Calculated properties

* BN (Fmm2), 2D slab, 2 layers: DFT-LDA harmonic mean of the directional hole effective masses 0.646 mₑ
* CdMg$_3$Te$_6$Zn$_2$ (P31m): GLLB-SC harmonic mean of the directional hole effective masses 0.347 mₑ
* LaNbPb$_2$S$_6$ (Pmm2): DFT (PBEsol) (remark: doubtful: the gap is so narrow that the bands may be inverted) harmonic mean of the directional hole effective masses 0.865 mₑ
* MgGeSn2O6 (R3): PBEsol+U harmonic mean of the directional hole effective masses 1.890 mₑ
* BiSbSeTe$_2$ (R3m), 2D slab, 3 layers: PBE+D3(BJ) (remark: doubtful: the gap is so narrow that the bands may be inverted) harmonic mean of the directional hole effective masses 0.315 mₑ
* SnPS3 (R-3): GLLB-SC (remark: doubtful: differences from other cells or methods may come from unequal k-meshes, smearings or other settings) harmonic mean of the directional hole effective masses 0.755 mₑ
* As$_2$HfMg (I-42d): TASK harmonic mean of the directional hole effective masses 1.541 mₑ
* SSe$_5$ (C2): rSCAN harmonic mean of the directional hole effective masses 0.316 mₑ
* In2GaAlO6 (R3): DFT (PBE) harmonic mean of the directional hole effective masses 1.753 mₑ, E$_{mix}$ (ref. In$_3$AlO$_6$ and Ga$_3$AlO$_6$, both R3) 11.14 meV per atom
* ClNZr (R-3m), 2D slab, 2 layers: r2SCAN+rVV10 harmonic mean of the directional hole effective masses 1.410 mₑ
* Cd$_3$HgTe$_6$Zn$_2$ (P1): PBE+D3 harmonic mean of the directional hole effective masses 0.127 mₑ
* CaN$_4$Sr$_3$Zn$_2$ (Amm2): DFT (PBEsol) (remark: doubtful) harmonic mean of the directional hole effective masses 0.764 mₑ